DFT results

- YAl4N5 in R-3m: DFT (PBE) CBM effective mass 0.50 mₑ
- 4H-BaMnO3 in P63/mmc: DFT (PBEsol) (remark: not the ground state; doubtful: the gap is so narrow that the bands may be inverted) CBM effective mass 0.62 mₑ
- wurtzite Si0.5Ge0.5, -0.75% uniaxial strain along [1-100]: DFT (PBE) computed lowest direct bandgap 0.480 eV
- AlCuF4 in Cmmm: PBE+D3(BJ) atomic volume 12.1 A^3/atom
- WS2 (tungsten disulphide), isolated sheet: HSE06 hybrid DFT E_vac − E_VBM 6.10 eV
- O6PtV2 in Cmmm: r2SCAN meta-GGA net magnetic moment μ 0.00 μB/atom
- orthorhombic tungsten telluride: DFT-LDA electronic density of states near the Fermi level (within about 0.4 eV) 0.288 states/eV per atom
- AsBrMg2 in R3m: DFT (PBE) minimum optical phonon frequency ω_min at the Γ point (imaginary modes negative) 47.65 cm-1
- MgPb2TeO6 in Fm-3m: DFT (PBE) ΔHf -1.46 eV per atom
- WMo3 in Cmmm, -3% uniaxial strain along [010]: DFT (PBEsol) (remark: without LO-TO splitting) top zone-centre optical mode 267 cm-1
- AuGaTe2 in Cmmm, P4/mmm order with 67% unlike pairs: SevenNet-l3i5 (machine-learned potential) atomic volume 25.1 A^3/atom
- ordered Ge0.25Si0.75O2 in C2: DFT (PBE) atomic volume 15.4 A^3/atom